ωB97M-V//ωB97X-D3(BJ) gives the gas-phase dissociative ionization e⁻ + Nb(O)H3 → Nb(O)H2⁺ (rearranged) + H + 2 e⁻ (remark: not checked against measurements; a ground state's spin is unsure) a 0 K thermochemical limit for the reaction of 10.74 eV. B2GP-PLYP-D3(BJ)//ωB97X-D3(BJ) predicts that the ion-pair process e⁻ + InCl3(AsH3) → [InCl3]⁻ + [AsH3]⁺ + e⁻ (gas phase) (remark: not checked against measurements) has a 0 K thermochemical limit for the reaction of 7.91 eV. ωB97M-V//ωB97X-D3(BJ) gives electron-impact cracking of C(OH)2 gas to C(OH)⁺ + OH + 2e⁻ (remark: not checked against measurements) a 0 K thermochemical limit for the reaction of 12.62 eV. PBE0-D3(BJ)//ωB97X-D3(BJ) gives the gas-phase dissociative ionization e⁻ + WEtCl5 → WEtCl4⁺ + Cl + 2 e⁻ (remark: not checked against measurements) a 0 K thermochemical limit for the reaction of 9.97 eV. r2SCAN-D4//ωB97X-D3(BJ) gives the gas-phase dissociative electron attachment e⁻ + FeCp → Fe + Cp⁻ (remark: not checked against measurements; a ground state's spin is unsure) a 0 K thermochemical limit for the reaction of 1.21 eV. B2GP-PLYP-D3(BJ)//ωB97X-D3(BJ) gives the reaction (CF3CO)2O(g) + e⁻ → CF3CO2(g) + CF3CO⁻(g) (parent molecule: trifluoroacetic anhydride) (remark: not checked against measurements) a 0 K thermochemical limit for the reaction of 2.30 eV. r2SCAN-D4//ωB97X-D3(BJ) predicts that dissociative ionization of gaseous GeCl3(O2CH) into GeCl2(O2CH) + Cl⁺ + 2 e⁻ by electron impact (remark: not checked against measurements) has a 0 K thermochemical limit for the reaction of 16.70 eV. ωB97M-V//ωB97X-D3(BJ) predicts that the gas-phase dissociative electron attachment e⁻ + TiMe4 → TiMe3 + CH3⁻ (remark: not checked against measurements) has a 0 K thermochemical limit for the reaction of 2.55 eV. PBE0-D3(BJ)//ωB97X-D3(BJ) predicts that the gas-phase dissociative ionization e⁻ + GeMeBr3 → GeMeBr2⁺ + Br + 2 e⁻ (remark: not checked against measurements) has a 0 K thermochemical limit for the reaction of 10.81 eV. r2SCAN-D4//ωB97X-D3(BJ) predicts that the process e⁻ + SnH(NH2)2 → SnH(NH2)⁻ + NH2 (DEA, gas phase) (remark: not checked against measurements) has a 0 K thermochemical limit for the reaction of 0.98 eV. ωB97M-V//ωB97X-D3(BJ) gives ion-pair production in the gas phase (e + IrHCl3 → IrCl3⁺ + H⁻ + e) (remark: not checked against measurements; a ground state's spin is unsure) a 0 K thermochemical limit for the reaction of 11.43 eV. PBE0-D3(BJ)//ωB97X-D3(BJ) predicts that ion-pair production in the gas phase (e + ZnI2 → ZnI⁺ + I⁻ + e) (remark: not checked against measurements) has a 0 K thermochemical limit for the reaction of 8.55 eV. PBE0-D3(BJ)//ωB97X-D3(BJ) gives the gas-phase ion-pair formation e⁻ + GaMe(OiPr) → Ga(OiPr)⁺ + CH3⁻ + e⁻ (remark: not checked against measurements) a 0 K thermochemical limit for the reaction of 9.65 eV. ωB97M-V//ωB97X-D3(BJ) gives dissociative ionization of gas-phase ZrClBr by electron impact to give ZrBr⁺ + Cl + 2e⁻ (remark: not checked against measurements) a 0 K thermochemical limit for the reaction of 11.84 eV. PBE0-D3(BJ)//ωB97X-D3(BJ) gives the gas-phase electron-impact dissociative ionization PtO + e⁻ → Pt⁺ + O + 2e⁻ (remark: not checked against measurements; includes a large, rough spin-orbit shift) a 0 K thermochemical limit for the reaction of 12.90 eV. ωB97M-V//ωB97X-D3(BJ) predicts that the gas-phase dissociative ionization e⁻ + VOCl → VO + Cl⁺ + 2 e⁻ (remark: not checked against measurements) has a 0 K thermochemical limit for the reaction of 17.51 eV.